1. (100)-oriented BaSi$_{2}$O$_{2}$N$_{2}$ surface (space group No. 60): HSE06, with the vacuum from r2SCAN HSE06 ionization potential of the most stable surface 3.16 eV, depth of the HSE06 conduction band minimum below the vacuum level -1.28 eV
2. Ba$_{2}$YInO$_{5}$ (space group No. 46): r2SCAN volume 17.9 Å³/atom
3. Zr20Sb12N3Te (space group C2/m), no spin: r2SCAN heat of formation -0.99 eV/atom
4. Ac$_{2}$RuRhGe$_{2}$ (space group No. 115): PBEsol shear modulus G 40 GPa, elastic modulus (E) 99 GPa
5. Ni$_{17}$Rh$_{2}$O$_{20}$ (space group No. 2): r2SCAN+U crystallographic density D$_{x}$ 6.86 g/cm3, decomposition energy ΔE$_{d}$ (compound minus competing phases) 39 meV/atom
6. AgIn26As26I (space group R3m): HSEsol computed band gap 0.19 eV
7. KNaCuP (space group No. 51): r2SCANh computed smallest direct gap 1.26 eV, crystallographic density D$_{x}$ 2.83 g/cm3, decomposition energy ΔE$_{d}$ (compound minus competing phases) 41 meV/atom
8. CsPt4Si4 (space group I4/m), (130) surface, slab: large: r2SCAN *CO adsorption energy ΔE from r2SCAN -1.60 eV
9. Na$_{2}$BaCu$_{2}$Mo$_{3}$O$_{12}$ (space group No. 142): r2SCAN crystallographic density D$_{x}$ 4.65 g/cm3, decomposition energy ΔE$_{d}$ (compound minus competing phases) 85 meV/atom, cohesive energy (E$_{coh}$) 5.17 eV/atom
10. Ti2ON2 (space group P1), (1-31) surface: r2SCAN γ$_{surf}$ 1.24 J/m²
11. (100)-oriented Hf$_{5}$N$_{4}$Te$_{4}$ surface (space group No. 10): PBEsol γ$_{surf}$ 0.39 J/m²
12. Hg$_{3}$ZnTe$_{4}$ (space group No. 121), start: HSE06: GW (G0W0@HSE06) computed band gap 0.60 eV